First-principles data

At the rev-vdW-DF2//r2SCAN+rVV10 level, H2 adsorption on the bare alpha-quartz SiO2(0001) slab capped by siloxane bridges (coverage 0.70 × 10¹⁴ cm⁻², molecular state) (remark: not checked against measurements) shows an adsorbate binding energy Eb (more negative = stronger binding) of -0.06 eV.